{"compound": "K2Pb2Te3", "space_group": "I2_13", "method": "r2SCAN+rVV10", "bulk modulus B0 [GPa]": 17}
{"compound": "Lu2SCl4", "space_group": "C2/c", "method": "an estimate of Ce³⁺'s light (r2SCAN+U ΔSCF and a learned potential's force constants, scaled to measurement)", "estimated Ce³⁺ 5d→4f emission energy [eV]": 3.03}
{"compound": "calcium hafnate", "space_group": "R-3", "system": "ion: O, by: vacancy, directions: 1", "method": "a learned potential (on structures that it relaxed and DFT didn't)", "ML-potential V_O hopping barrier E_mig for the easiest percolating pathway [eV]": 0.94}
{"compound": "ZrCuAs2", "space_group": "P4/nmm", "method": "DFT-r2SCAN", "net spin moment [μ_B/atom]": 0.00}
{"compound": "SrAl2Te4", "space_group": "I422", "method": "DFT-r2SCAN", "optical dielectric constant calculated with r2SCAN": 6.41}
{"compound": "Zr2OsPd2Hg2", "space_group": "I4/mmm", "method": "DFT-r2SCAN", "formation energy per atom [eV/atom]": -0.45}
{"compound": "Sr2GaMoO5N", "space_group": "Cc", "method": "DFT-r2SCAN", "formation energy per atom [eV/atom]": -2.25}
{"compound": "V2Mo3Te10", "space_group": "C2/m", "method": "r2SCAN+D4", "V/N [Å³/atom]": 25.8}
{"compound": "K2SnSe3", "space_group": "Pnma", "method": "DFT-r2SCAN", "calculated Eg (direct) [eV]": 0.64}
{"compound": "Ni5Si", "space_group": "Cmmm", "method": "DFT-r2SCAN", "maximum atomic magnetic moment μ_max [μ_B]": 0.46, "spontaneous magnetization [T]": 0.35, "magnitude of the spin polarisation of the Fermi-level density of states [%]": 53, "ferromagnetic stabilization energy relative to the lowest competing magnetic order [meV per magnetic atom]": 15}
{"compound": "RhHg2", "space_group": "P4/mmm", "system": "(100) surface", "method": "r2SCAN+rVV10", "work function Φ [eV]": 4.34}
{"compound": "InGaF4", "space_group": "Cc", "method": "DFT-r2SCAN", "optical dielectric constant calculated with r2SCAN": 3.40}